MgHf4N5 [I4/m]; PBEsol (remark: without LO-TO splitting); highest Γ-point phonon frequency: 565 cm⁻¹
Ba2Ir3O8 [C2/m]; PBEsol (remark: without LO-TO splitting); highest Γ-point phonon frequency: 628 cm⁻¹
Fe₅Co₆Ga [Immm, orthorhombic]; PBEsol (remark: without LO-TO splitting); highest Γ-point phonon frequency: 300 cm⁻¹
SrAg₄Ge₂ [Cmmm, orthorhombic]; PBEsol (remark: without LO-TO splitting); highest Γ-point phonon frequency: 213 cm⁻¹